Computed values

Formula	Space group	System	Method	Average volume per atom [Å³ per atom]
cubic NbRu2Zn	Fm-3m, #225	pressurized to 10 GPa	r2SCAN	13.9
tetragonal MgNb2Ir3	P4/mmm, #123	-	r2SCAN	15.6
tetragonal ZnSnP2	P-4m2, #115	+1.6% (001) biaxial strain	r2SCAN	22.9
tetragonal Sr2CuInO3S	P4/nmm, #129	-	AM05	16.1